First-principles data

When anatase titanium(IV) oxide in I41/amd, no. 141 (relaxed from C2/c) is calculated with r2SCAN, the relative energy (anatase structure taken as zero) is 0.000 meV/atom.